DFT results

At the r2SCAN meta-GGA level, Mg2ZrAu3 (P4/mmm) shows an energy of formation of -0.60 eV/atom. According to r2SCAN meta-GGA, Ca4CuIn (C2/c) has an energy of formation of -0.21 eV/atom. At the r2SCAN meta-GGA level, MoMnPt2 (P4/mmm) shows an energy of formation of -0.51 eV/atom. At the r²SCAN+U level, Tl2FeF5 (P4/mmm) shows an energy of formation of -2.31 eV/atom. According to r2SCAN meta-GGA, La2Ni3Sb4 (P-4m2) has an energy of formation of -0.77 eV/atom. At the r²SCAN+U level, CaNiNpO6 (C2/c) shows an energy of formation of -2.27 eV/atom. According to r²SCAN+U, Ba2VF8 (C2/m) has an energy of formation of -3.71 eV/atom. At the r2SCAN meta-GGA level, Ca4PdPt (P4/mmm) shows an energy of formation of -0.65 eV/atom. At the r2SCAN meta-GGA level, Ca3Ga2N4 (C2/m) shows an energy of formation of -0.92 eV/atom. At the r2SCAN meta-GGA level, Dy2Rh3Ge5 (Ibam) shows an energy of formation of -0.84 eV/atom. According to r²SCAN+U, YFeGe2O7 (C2/m) has an energy of formation of -2.36 eV/atom. According to r²SCAN+rVV10, ordered FrI0.25Cl0.75 (Cmmm) has an energy of formation of -2.07 eV/atom.